Computed values

Q: What does PBEsol give for GaN:Sc (8.33 cat%), layered hexagonal structure with the layers fixed flat (clamped to the wurtzite phase's (0001) plane at +2% biaxial strain, one quasi-random Ga44Sc4N48 cell) (remark: not checked against measurements)?
A: The a lattice parameter is 3.274 angstrom and the lattice constant c is 4.830 angstrom.

Task: estimate the B2GP-PLYP-D3(BJ)//ωB97X-D3(BJ) result for the gas-phase dissociative electron attachment e⁻ + Te(iPr) → Te⁻ + iPr (remark: not checked against measurements; a structure keeps a stray imaginary mode).
Answer: thermochemical threshold at 0 K 0.21 eV

Task: estimate the ωB97M-V/C-PCM//B3LYP-D4 result for the aqueous cleavage of the Si-Si bond of Si(OSiH3)3-SiH3 (a cluster model of silicon under its native oxide) by water (3 further explicit waters, in pure water, associative path) (remark: this method missed its lab check).
Answer: largest free energy barrier at 25 °C measured from the reactants or any preceding minimum 122.9 kJ mol⁻¹ and log10 of the pseudo-first-order Eyring rate constant per bond in s⁻¹ at 25 °C in pure water -8.7

Q: What does CCSD(T)//PBE0-D3(BJ) give for the gas-phase reaction MnCp2 + NH3 → MnCp(NH2) + CpH (remark: not checked against measurements; the saddle lies below the separated products; a ground state's spin is unsure; the barrier from the reactants' complex may be much higher)?
A: The ΔH‡ (298 K), one step, relative to separated reactants is 71.3 kJ mol⁻¹.